Calculated properties

| formula | space group | system | theory | remark | result |
|---|---|---|---|---|---|
| clean (100) surface of silicon with p(2×2) ordering of buckled dimers | - | surface Si atom (bonded to 3 Si, and to Si of the adsorbate; 0.2 Å below the adsorbate-free surface's top heavy atom) beside reacted SiMe3(NHSiMe3) (split into C3H9Si (on Si) and C3H10NSi (on Si)), surface concentration Γ = 0.85 nm⁻² | r2SCAN on r2SCAN+rVV10 geometries | other products may be lower | Bader charge of Si (ground state) -0.04 e; Bader charge of Si (with the core hole, counting its charge) -1.42 e |
| Ru(0001)/a-SiO2/Ru(0001) stack with 1.1 extra O atoms per nm² | - | Si atom (bonded to 4 O at 1.63 to 1.64 Å; 5.4 Å into the amorphous SiO2 from the electrode's outer plane) in a stack | r2SCAN | one small model of the interface | Bader charge of Si (ground state) 3.36 e; gain of electrons on the atom with a core hole (in the bands within about 1 eV of the Fermi level) 0.04 |
| α-quartz SiO2 | P3221 | Mg on Si's site next to Mg on Si's site, charge -2 | r2SCAN | - | Bader charge of Si (one atom 3.9 Å from the defect's centre) 3.21 e; Bader charge of Si (one atom 4.7 Å from the defect's centre) 3.20 e |
| clean α-Al2O3(0001) slab | - | Si atom (in C2H7Si; bonded to H and 2 C, and to O of the surface) of reacted SiHMe3 (split into C2H7Si (on Al and O) and CH3 (on Al)), surface concentration Γ = 0.73 nm⁻² | r2SCAN on r2SCAN+rVV10 geometries | other products may be lower | Bader charge of Si (ground state) 2.86 e; Bader charge of Si (with the core hole, counting its charge) 2.10 e; adsorbate's gain of Bader electrons with the core hole (which overstates the charge transfer) 0.31 |
| gaseous (diisopropylamino)silane (SiH3(NiPr2)) | - | Si atom (bonded to 3 H and N), isolated-molecule calculation | r2SCAN on r2SCAN+rVV10 geometries | - | Bader charge of Si (ground state) 2.74 e; Bader charge of Si (with the core hole, counting its charge) 2.10 e |
| Si on Ta's site in amorphous Ru37Ta37N26 | - | mean over sites | r2SCAN | a learned potential made the glass | Bader charge of Si 1.63 e; Bader volume of Si 8.4 Å³; magnetic moment of Si 0.0 μB; distance from Si to its nearest atom 1.82 Å |
| clean (001)-oriented C54 TiSi2 surface | - | surface Si atom (bonded to H, Si and 4 Ti; level with the adsorbate-free surface's top heavy atom) beside reacted HBr (split into Br (on Ti) and H (on Si and Ti)), surface concentration Γ = 0.64 nm⁻² | r2SCAN on r2SCAN+rVV10 geometries | the thin slab distorts; the surface is metastable, as it has a lower form; other products may be lower | Bader charge of Si (ground state) 0.00 e; Bader charge of Si (with the core hole, counting its charge) -0.67 e |
| bare NiAl(110) | - | Si atom (bonded to F and 3 C) of intact adsorbed SiMe3F, coverage 1.08 per nm² | r2SCAN on r2SCAN+rVV10 geometries | - | Bader charge of Si (ground state) 2.89 e |